HSE06 hybrid DFT run on CaZn (101) surface (Pm-3m, no. 221), film thickness 10.2 Å finished: DOS within ~0.2 eV of E_F = 0.689 states/eV per atom
DFT (PBEsol) run on MgHgCu8P4 (C2/m) finished: mean interatomic distance between magnesium and its 14 nearest neighbouring atoms = 3.108 Å, mean interatomic distance between mercury and its 14 nearest neighbouring atoms = 3.120 Å
r2SCAN meta-GGA run on ReAl12 (Im-3), In substituting for Al, 8.33% In finished: DOS within ~0.4 eV of E_F = 0.237 states/eV per atom
r2SCAN meta-GGA run on Mg3ZnAl3Ge2 (10-10) surface (P-62m, no. 189), film thickness 11.7 Å finished: avg. NN distance r_NN = 2.636 Å, extent of the slab's atomic coordinates along the surface normal = 10.18 Å, smallest interatomic separation = 2.560 Å
r²SCAN+SOC run on TiW4Si10 (I4/mmm, no. 139), aluminum substitutional on silicon (site 5 of 5), Al doping level: 5% finished: DOS within ~0.4 eV of E_F = 0.215 states/eV per atom
r2SCAN meta-GGA run on La2Pt4Al3Si (C222, no. 21) finished: DOS within ~0.4 eV of E_F = 0.527 states/eV per atom
r2SCAN meta-GGA run on Sc3Pt2In (101) surface (P4/mmm, no. 123), film thickness 9.4 Å finished: surface energy = 1.6 J m⁻²
DFT (PBEsol) run on Fe13Ge3 (Pm-3m, no. 221) finished: DOS within ~0.4 eV of E_F = 0.974 states/eV per atom, degree of spin polarisation around E_F = -1.03 %, largest local magnetic moment (spin contribution) = 2.477 μB
r2SCAN meta-GGA run on beta-CuCNS (P6_3mc, no. 186), iron substitutional on copper, 1 of 8 replaced finished: substitution energy = 0.6 eV
N12 run on CsCl-type RhIn (Pm-3m), Ag substituting for In, 1 in 16 finished: DOS within ~0.4 eV of E_F = 0.431 states/eV per atom
r2SCAN meta-GGA run on HgSnAs2 (I-42d, no. 122) finished: lattice parameter a = 6.147 Å, cell length c = 12.08 Å
HISS run on Sc4Ga3Ge (Pmm2, no. 25) finished: DOS within ~0.4 eV of E_F = 0.513 states/eV per atom